DFT results

cubic strontium titanium trioxide, interstitial Ni atom by r²SCAN with HSE06 band edges (remark: a lower state may be missing) → no-phonon line energy for electron trapping by the defect in charge state +3 2.44 eV, relaxation energy for electron capture in charge state +3 0.80 eV, mean phonon energy Eph for capture of an electron by the +3 charge state 79 meV, S (Huang–Rhys, lower bound) for e⁻ capture at q = +3 10.1, classical barrier for electron capture by multiphonon emission at a center of charge +3 0.84 eV, luminescence band width at 300 K for capture of an electron by the defect with charge +3 0.62 eV
tetraboron carbide (B₄C) (Cm, no. 8), H-on-C substitution, Wyckoff 2a site, 4-fold coordinated by B, mean neighbour distance 1.56 Å by DD-RSH-CAM (remark: this method missed its lab check on levels) → no-phonon line energy for electron trapping by the defect in charge state 0 2.98 eV, relaxation energy for electron capture in charge state 0 0.59 eV, mean phonon energy Eph for capture of an electron by the 0 charge state 86 meV, S (Huang–Rhys, lower bound) for e⁻ capture at q = 0 6.8, classical barrier for electron capture by multiphonon emission at a center of charge 0 2.45 eV, luminescence band maximum for radiative capture of an electron by the defect with charge 0 2.40 eV
CaF2 (Fm-3m), B on F's site by HSE06 (remark: a charge may not be stable) → ZPL position for hole capture by a center of charge +1 6.44 eV, relaxation energy E_rel (hole capture, initial charge +1) 3.27 eV, mean phonon energy ħω for hole capture at q = +1 53 meV, lower bound on the electron–phonon coupling strength (Huang–Rhys S) for hole capture at defect charge +1 62.2, classical activation barrier to radiationless hole capture at a centre of charge +1 0.77 eV, PL band maximum ħω_max for radiative capture of a VBM hole in charge state +1 3.17 eV
zinc telluride (ZnTe), Hf-on-Zn substitution by DD-RSH-CAM → no-phonon line energy for electron trapping by the defect in charge state +2 1.66 eV, relaxation energy for electron capture in charge state +2 0.18 eV, mean phonon energy Eph for capture of an electron by the +2 charge state 21 meV, S (Huang–Rhys, lower bound) for e⁻ capture at q = +2 8.6, classical barrier for electron capture by multiphonon emission at a center of charge +2 3.08 eV, luminescence band maximum for radiative capture of an electron by the defect with charge +2 1.49 eV